First-principles data

crystal, space group, case, theory, remark, result
Ti2Fe3Sb2, R3m, -, r2SCAN+rVV10, -, shear modulus of elasticity 108 GPa; E 260 GPa
ErS2, I4/mcm, -, HSE06, 4f levels left out, calculated bandgap energy 0.0 eV
Na2MoO3, C2/m, -, r²SCAN, -, D_calc 4.53 g/cc; signed distance to the hull of all other phases (positive above) 69 meV/atom; cohesion energy 4.66 eV atom⁻¹
Ba2CoFeO5, Pma2, -, r²SCAN, -, mean atomic volume 14 Å3/atom
TiTa3Ir4, "P4/mmm, No. 123", -, PBE, -, ΔHf -0.6 eV atom⁻¹
K2Ni3Te4, "Fmmm, No. 69", -, PBE, -, D_calc 4.88 g/cc; signed distance to the hull of all other phases (positive above) 29 meV/atom; cohesion energy 3.29 eV atom⁻¹
rutile-type palladium difluoride, "P4_2/mnm, No. 136", element: Pd, r2SCAN+U+V, -, "mean U_LR (r2SCAN) 4.75 eV; mean linear-response V (metal–ligand, r2SCAN) 1.09 eV"
PtSn2S6, "P-31m, No. 162", -, r2SCAN+rVV10, -, total magnetic moment per atom 0.0 μ_B/atom
La5Ni2Sn, "Fmmm, No. 69", -, r²SCAN, -, total magnetic moment per atom 0.0 μ_B/atom
TiNi6Al, "P-6m2, No. 187", -, r²SCAN, -, D_calc 7.91 g/cc; signed distance to the hull of all other phases (positive above) 59 meV/atom; cohesion energy 4.92 eV atom⁻¹; density of states at the Fermi level 0.78 per eV per atom
Li2AgAsSe4, I-42m, -, PBEsol, -, mean atomic volume 23 Å3/atom
Cs2NaTaTe4, "I-4, No. 82", -, r2SCAN+rVV10, -, mean atomic volume 45 Å3/atom
CsBeVO4, "F-43m, No. 216", -, r2SCAN+rVV10, -, calculated minimum direct energy gap 3.91 eV
LiLa3As2Te3, "P6_3/mcm, No. 193", -, PBE, -, total magnetic moment per atom 0.0 μ_B/atom
Ba2CrRuO6, "P6_3mc, No. 186", -, r2SCAN+U, -, ΔHf -2.5 eV atom⁻¹
HfMn3Rh4, "R-3m, No. 166", -, r²SCAN, -, calculated bandgap energy 0.0 eV
NaInF4, I41/amd, -, r2SCANh, -, calculated minimum direct energy gap 5.67 eV; D_calc 4.99 g/cc
(PCl3)(P4O9), Cm, -, r²SCAN, -, mean atomic volume 20 Å3/atom
KAgNiF5, "Pmmm, No. 47", -, r2SCAN+U, -, total magnetic moment per atom 0.0 μ_B/atom
Cs2NaP7, "P1, No. 1", -, HSEsol, -, mean atomic volume 32 Å3/atom
KLu(SO4)2, "P-3m1, No. 164", -, r²SCAN, -, ΔHf -2.2 eV atom⁻¹
IrTeCl, "Pmn2_1, No. 31", -, r2SCAN+D4, -, ΔHf -0.3 eV atom⁻¹
Na3I2Cl, "P-3m1, No. 164", -, r2SCAN+rVV10, -, ΔHf -1.7 eV atom⁻¹
sulfur monobromide (S2Br2), "Aea2, No. 41", -, HSE06, -, calculated minimum direct energy gap 3.08 eV